formula  theory  remark  result
Ti5Si4(001) (P41212)/TeO2(101) (P41212) junction  r²SCAN+rVV10  this method failed a lab check: work of separation  work of separation 3.57 J/m²
W(110)/Sr-terminated SrHfO3(010) interface  r²SCAN+rVV10  this method failed a lab check: a work of adhesion's change between two substrates  work of separation 1.21 J/m²; work of adhesion (at most twice the metal's surface energy) 1.21 J/m²; contact angle 134 degrees
Cr(110)/MgF2(100) interface  r²SCAN+rVV10  this method failed a lab check: a work of adhesion's change between two substrates  work of separation 0.70 J/m²; work of adhesion (at most twice the metal's surface energy) 0.70 J/m²; contact angle 141 degrees
P21/m MoTe2(001) on R3m GeTe(11-20)  r²SCAN+rVV10  this method failed a lab check: work of separation  work of separation 0.29 J/m²
ZrO2(110) (Fm-3m)/RuP2(010) (Pnnm) junction  r²SCAN+rVV10  -  work of separation 1.18 J/m²; shortest distance across 1.60 Å; interface dipole -2.38 eV
Fm-3m AgCl(110) on C2/m Sb2AsS2(20-1)  r²SCAN+rVV10  -  work of separation 0.54 J/m²; shortest distance across 2.59 Å; interface dipole 1.46 eV
Re(0001)/B-terminated Ta2B(001) interface  r²SCAN+rVV10  -  work of separation 5.51 J/m²; work of adhesion (at most twice the metal's surface energy) 5.51 J/m²; contact angle 44 degrees; spacing 1.57 Å
ScAl3(100) (Pm-3m)/ZnP2(001) (P43212) junction  r²SCAN+rVV10  this method failed a lab check: work of separation  work of separation 1.21 J/m²
CrBr3(0001) (R-3)/SrMg2As2(0001) (P-3m1) junction  r²SCAN+rVV10  -  work of separation 0.38 J/m²; shortest distance across 2.73 Å; interface dipole 1.27 eV
P42/mnm MgF2(100) on R-3c Al2O3(01-12)  r²SCAN+rVV10  -  work of separation 1.68 J/m²; shortest distance across 1.75 Å; interface dipole 1.01 eV
MgSe2(100) (Pa-3)/SnTe(100) (Fm-3m) junction  r²SCAN+rVV10  -  work of separation 0.56 J/m²; shortest distance across 2.88 Å; interface dipole 0.20 eV
Fm-3m NdTe(100) on Fm-3m CdO(100)  r²SCAN+rVV10  this method failed a lab check: work of separation  work of separation 1.65 J/m²
P-4m2 AlGaAs2(100) [zincblende (110)] on R-3m NaLuS2(10-14)  r²SCAN+rVV10  -  work of separation 0.65 J/m²; shortest distance across 2.39 Å; interface dipole 1.45 eV
Pm-3m NiAl(110) on F-43m InSb(110)  r²SCAN+rVV10  this method failed a lab check: work of separation  work of separation 1.30 J/m²
ZrMo2(111) (Fd-3m)/W2C(010) (Pbcn) junction  r²SCAN+rVV10  -  work of separation 5.44 J/m²; shortest distance across 2.13 Å; contact potential 0.05 eV
BeTe(110) (F-43m)/CuInSe2(110) (I-42d) junction  r²SCAN+rVV10  -  work of separation 1.14 J/m²; shortest distance across 2.21 Å; interface dipole -0.01 eV
Ru(0001)/LaInO3(100) interface  r²SCAN+rVV10  this method failed a lab check: a work of adhesion's change between two substrates  work of separation 2.02 J/m²; work of adhesion (at most twice the metal's surface energy) 2.02 J/m²; contact angle 112 degrees
LaCrO3(110) (Pnma)/AlN(11-20) (P63mc) junction  r²SCAN+rVV10  -  work of separation 2.25 J/m²; shortest distance across 1.77 Å; interface dipole -1.25 eV
TiRe(110) (Pm-3m)/NbAu2(10-11) (P6/mmm) junction  r²SCAN+rVV10  -  work of separation 4.21 J/m²; shortest distance across 2.48 Å; contact potential 0.00 eV
I4/mmm Pt2Si(101) on P63/mmc Co(10-10)  r²SCAN+rVV10  -  work of separation 3.19 J/m²; shortest distance across 2.49 Å; contact potential 0.40 eV
I41/a SrAu2O4(110) on F-43m ZnSe(110)  r²SCAN+rVV10  -  work of separation 1.17 J/m²; shortest distance across 1.84 Å; interface dipole -0.27 eV
P63/mmc La(0001) on P-62m Pt2Ge(10-11)  r²SCAN+rVV10  -  work of separation 3.80 J/m²; shortest distance across 2.77 Å; contact potential -1.79 eV
P6/mmm VB2(10-11) on Pnma NiSi(001)  r²SCAN+rVV10  -  work of separation 2.90 J/m²; shortest distance across 2.04 Å; contact potential 0.11 eV
PtSi(100) (Pnma)/Bi4Te3(10-11) (R-3m) junction  r²SCAN+rVV10  this method failed a lab check: work of separation  work of separation 1.22 J/m²